Calculations on Ba3Ti3O8 [C2/m] with r2SCAN meta-GGA yield a volume of 14.0 Å³/atom.

With the study of a defect (r2SCAN, against HSE06's band edges, with one trapped carrier's self-interaction removed), we obtain for the point defect Cd_Al in Sr12Al14O33 [I-4] a defect's formation energy in mid-gap, under the growth that favours it of 0.01 eV.

With r2SCAN meta-GGA, we obtain for Sr3Al3Si2 [Cmcm] a net magnetic moment of 0.00 μB/atom.

With r2SCAN meta-GGA, we obtain for LaYPd4 [F-43m] a density of 9.34 g/cm³, an energy above competing phases of 96 meV/atom, a cohesive energy of 4.87 eV/atom and a states at Fermi level of 0.26 per eV per atom.

Calculations on AgGaSnSe4 [I-4] with r2SCAN meta-GGA yield a density of 5.27 g/cm³, an energy above competing phases of 3 meV/atom and a cohesive energy of 3.21 eV/atom. When AgGaSnSe4 (tetragonal) is measured, the density is 5.419 g/cm³ (calculated from X-ray cell).

With r2SCAN+rVV10, quasi-harmonic to first order, we obtain for ordered Hg0.5Zn0.5Te [P-4m2] a mean linear thermal expansion at 300 K by r2SCAN of 7.2 10⁻⁶/K, a mean linear thermal expansion from 300 to 1000 K by r2SCAN of 7.5 10⁻⁶/K, a mean Grüneisen parameter at 300 K by r2SCAN of 0.79 and a thermal pressure coefficient at 300 K by r2SCAN of 1.01 MPa/K.

With r2SCAN+rVV10, we obtain for the (10-11) surface of Ca3Al2O6 [R3] (remark: may be polar) a surface energy of 1.62 J/m2.

Calculations on MnIrAl2 [P4/mmm] with r2SCAN meta-GGA yield a density of 9.21 g/cm³, an energy above competing phases of 91 meV/atom, a cohesive energy of 5.04 eV/atom and a states at Fermi level of 0.34 per eV per atom.

Calculations on Y2PtGe [P2_1/m] with r2SCAN meta-GGA yield a bulk modulus of 96 GPa.

Calculations on Ba2Sc2O5 [Ima2] with HSE06 hybrid DFT yield a computed least direct gap of 4.21 eV.

Calculations on the (100) surface of Zr2Se [Pnma] with r2SCAN meta-GGA yield a work function of 3.69 eV.

With r2SCAN+rVV10, we obtain for LuIn [Pm-3m] a bulk modulus of 67 GPa.

Calculations on La2Si3O9 [P6_3/m] with HSE06 hybrid DFT yield a computed least direct gap of 6.45 eV, a density of 4.06 g/cm³ and an energy above competing phases of 34 meV/atom.

Calculations on the Ag2HgGeSeS3 (001) surface [Cm] with r2SCAN meta-GGA yield a surface energy of 0.28 J/m2.

With the study of adsorption in HSE06+D4 (starting from r2SCAN's structures), we obtain for the (010) surface of NbGaSi [Cmcm] (slab: large) an adsorption energy of O by HSE06+D4 of -0.235 eV.

Calculations on the Mg2B (0001) surface [P-3m1] with r2SCAN meta-GGA yield a surface energy of 0.67 J/m2.